Calculated properties

r²SCAN gives LiAl3 (I4/mmm) a magnetic moment per atom of 0.00 Bohr magnetons per atom.
r2SCAN+U predicts that rhombohedral Y3VO6 (R-3) (remark: the magnetic order is undecided) has a magnetic moment per atom of 0.20 Bohr magnetons per atom.